Ra₂Rb₂S₂O (Cm, monoclinic); r2SCAN+D4 (remark: doubtful); hole mass (harmonic mean over directions): 1.292 m_e
tricalcium aluminate (Ca₃Al₂O₆) (I4/mmm, tetragonal); LDA; hole mass (harmonic mean over directions): 1.011 m_e
BeAg2Br4 (I-42m); GFN1-xTB (tight binding); hole mass (harmonic mean over directions): 1.647 m_e; shear modulus (Hill average): 4.16 GPa; Young's modulus (Hill average): 11.59 GPa; elastic constant C11: 19.04 GPa; elastic constant C12: 14.54 GPa; elastic constant C13: 18.56 GPa
ScSr₂PO₆ (Fm-3m, cubic); r²SCAN (remark: doubtful); hole mass (harmonic mean over directions): 1.212 m_e
BiInRb₂IBr₅ (P1, triclinic); MS-B86bl; hole mass (harmonic mean over directions): 0.180 m_e
Sc₂SrBaSe₆ (Cm, monoclinic); PBEsol; hole mass (harmonic mean over directions): 0.666 m_e; shear modulus (Hill average): 14.50 GPa; Young's modulus (Hill average): 37.52 GPa; Poisson's ratio (Hill average): 0.294; longitudinal speed of sound in a polycrystal: 3.262 km/s
ordered AlP₀.₄As₀.₆ (I-4m2, tetragonal); PBEsol; hole mass (harmonic mean over directions): 0.297 m_e; shear modulus (Hill average): 41.87 GPa; Young's modulus (Hill average): 106.5 GPa; elastic constant C11: 142.3 GPa; elastic constant C12: 32.85 GPa
CaSnSe2 (P4/mmm); HLE16; hole mass (harmonic mean over directions): 0.089 m_e
CaAl2Se4 (I-42m); r²SCAN; hole mass (harmonic mean over directions): 1.168 m_e
Cd₃SeSTe (C222₁, orthorhombic); LDA; hole mass (harmonic mean over directions): 0.125 m_e; shear modulus (Hill average): 16.22 GPa; Young's modulus (Hill average): 44.25 GPa; highest zone-centre vibration of the computed cell: 273.4 cm⁻¹; Poisson's ratio (Hill average): 0.364; longitudinal speed of sound in a polycrystal: 3.673 km/s
TlBr2I (P63/mmc); LDA; hole mass (harmonic mean over directions): 1.575 m_e; elastic constant C11: 11.81 GPa; elastic constant C12: 12.19 GPa; elastic constant C13: 17.86 GPa; elastic constant C33: 32.28 GPa
PbRhHfLi (F-43m, cubic); r²SCAN; hole mass (harmonic mean over directions): 0.483 m_e
GaCuBeSe₃ (Cm, monoclinic); PBEsol+D3(BJ) (remark: doubtful); hole mass (harmonic mean over directions): 0.305 m_e
MgAs₂O₆ (P-31m, trigonal); PBEsol (remark: doubtful); hole mass (harmonic mean over directions): 3.228 m_e
In₂AgLiSe₄ (I-4, tetragonal); PBEsol; hole mass (harmonic mean over directions): 0.377 m_e; shear modulus (Hill average): 13.63 GPa; Young's modulus (Hill average): 36.83 GPa; elastic constant C11: 51.19 GPa; elastic constant C12: 35.12 GPa; elastic constant C13: 36.35 GPa
AlGa₂BN₄ (P-42m, tetragonal); PBEsol; hole mass (harmonic mean over directions): 0.613 m_e; shear modulus (Hill average): 140.7 GPa; Young's modulus (Hill average): 349.7 GPa; elastic constant C11: 357.1 GPa; elastic constant C12: 160.6 GPa